First-principles data

Task: estimate the r2SCAN-D4/SMD//B3LYP-D4 result for the aqueous cleavage of the Si-O bond of SiF2-O in the ring SiF2O(SiH2O)4 (a cluster model of SiO2) by H3PO4 (associative pathway, 3 additional explicit waters, etchant concentration 1 mol/L) (remark: this method missed its lab check; the change with temperature is unreliable).
Answer: base-10 logarithm of the per-bond Eyring rate in s⁻¹ at 80 °C and an etchant concentration of 1 mol L⁻¹ 4.2 and base-10 logarithm of the per-bond Eyring rate in s⁻¹ at 160 °C and an etchant concentration of 1 mol L⁻¹ 3.7

Q: What does ωB97M-V/C-PCM//B3LYP-D4 give for the aqueous etching reaction in which HF acts with H3PO4 to split the Si–N bond of Si(NHSiH3)3-NH2 (a model cluster for Si3N4) (1 M pre-complexed etchant, +3 explicit H2O, associative route) (remark: this method missed its lab check; the change with temperature is unreliable; ωB97M-V's Si-N barriers are far below those from measured etch rates)?
A: The base-10 logarithm of the per-bond Eyring rate in s⁻¹ at 80 °C and a pre-associated etchant concentration of 1 mol L⁻¹ is 2.8 and the base-10 logarithm of the per-bond Eyring rate in s⁻¹ at 160 °C and a pre-associated etchant concentration of 1 mol L⁻¹ is 4.8.

Q: What does r2SCAN-D4/SMD//B3LYP-D4 give for the reaction of the F⁻ anion with Si(OH)3–OSiF3 (model compound for SiO2) that cleaves the Si–O linkage in water (associative pathway, 3 additional explicit waters, etchant concentration 1 mol/L) (remark: this method missed its lab check; the change with temperature is unreliable)?
A: The base-10 logarithm of the per-bond Eyring rate in s⁻¹ at 80 °C and an etchant concentration of 1 mol L⁻¹ is 8.2.

Q: What does PBE0-D3(BJ)/SMD//B3LYP-D4 give for the reaction of the F⁻ anion with YCl2(H2O)–OY(OH)2(H2O) (model compound for Y2O3) that cleaves the Y–O linkage in water (3 additional explicit water molecules, 1 M etchant, pathway in which the metal first binds the incoming group) (remark: this method missed its lab check; the change with temperature is unreliable; the metal has fewer neighbors than in many solids, so may react far more easily than its film; the metal may hold too few waters; ωB97M-V's barriers on metals are below measured ones; forms with a further bridge, which can be much lower, were left out)?
A: The base-10 logarithm of the per-bond Eyring rate in s⁻¹ at 80 °C and an etchant concentration of 1 mol L⁻¹ is 6.6.

Task: estimate the PBE0-D3(BJ)/SMD//B3LYP-D4 result for hydrolytic cleavage of the silicon–germanium bond of the SiGe model compound Si(GeH3)2F-GeH3 by H2O in an aqueous medium (pure water, 3 explicit water molecules added, via the associative pathway) (remark: this method missed its lab check; the change with temperature is unreliable; ωB97M-V's barriers for Ge and SiGe are far above those from measured etch rates).
Answer: decadic logarithm of the Eyring–Polanyi rate per bond in s⁻¹ at 80 °C in neat water -0.8 and decadic logarithm of the Eyring–Polanyi rate per bond in s⁻¹ at 160 °C in neat water 0.2

Task: estimate the r2SCAN-D4/SMD//B3LYP-D4 result for the aqueous cleavage of the Si-H bond of Si(OSiH3)3-H (a cluster model of silicon's native oxide) by water (helped by HF) (associative pathway, 3 additional explicit waters, etchant concentration 1 mol/L) (remark: this method missed its lab check; the change with temperature is unreliable).
Answer: base-10 logarithm of the per-bond Eyring rate in s⁻¹ at 80 °C and an etchant concentration of 1 mol L⁻¹ -3.0

Task: estimate the PBE0-D3(BJ)/SMD//B3LYP-D4 result for the reaction Ge(GeH3)(OH)2-GeH3 + HF2⁻ (Ge-Ge cleavage, aqueous, Ge cluster model) (associative pathway, 3 additional explicit waters, etchant concentration 1 mol/L) (remark: this method missed its lab check; the change with temperature is unreliable; a lower path may exist; ωB97M-V's barriers for Ge and SiGe are far above those from measured etch rates).
Answer: base-10 logarithm of the per-bond Eyring rate in s⁻¹ at 80 °C and an etchant concentration of 1 mol L⁻¹ -8.6

Task: estimate the PBE0-D3(BJ)/SMD//B3LYP-D4 result for the aqueous oxidation of the Si-C bond of Si(OH)3-CH2SiH3 (a cluster model of SiC or SiCO) by H2O2 with F⁻ (3 further explicit waters, etchant at 1 mol/L, its parts already together, multistep oxidation) (remark: this method missed its lab check; the change with temperature is unreliable).
Answer: base-10 logarithm of the per-bond Eyring rate in s⁻¹ at 80 °C and a pre-associated etchant concentration of 1 mol L⁻¹ -10.2